crystal  space group  method  remark  heat of formation [eV per atom]
CdMgSe2  I-42d  TPSS  doubtful: it includes the strain energy of another functional's geometry  -0.97